DFT results

- ZnCo3Mn5Ta3 (P3m1): HSE12s density of states within about 0.4 eV of the Fermi level 0.443 states/eV per atom, spin polarisation near the Fermi level -0.27 %, largest spin moment on one atom 3.729 μB
- SnZnAs2 (Pmm2): mBEEF (remark: doubtful: it includes the strain energy of another functional's geometry) energy relative to the I-42d order 3.821 meV/atom